Q: What does r²SCAN+rVV10 give for the reaction Mo(CO)6 → Mo(CO)5* + CO at a full inhibitor layer of aniline (bound by aniline + OH* → C6H6N* + H2O; 4.5 per nm²) on amorphous Al2O3 surface with an OH density of 7.2 nm⁻² (1.11 nm² cell) (remark: not checked against measurements; from a constrained structure, not a true saddle; one patch of a glass that a learned potential made; the slab has a lower form)?
A: The transition-state energy relative to the separated reactants is 7.19 eV and the barrier height measured from the adsorbed state is 7.54 eV.